DFT results

PBE run on ThPo [Pm-3m] finished: calculated band gap = 0.00 eV
VASP (PBEsol) run on (Be, Cu)-codoped Ru (10-11) twin grain boundary finished: work of separation = 5.47 J/m², embrittling potency = 0.637 eV per solute, boundary expansion = 0.812 Å
r²SCAN run on CdRh2Se4 [Fd-3m] finished: volume = 21.9 Å³/atom
r²SCAN run on RbCu5S3 [P1], no spin finished: volume = 18.4 Å³/atom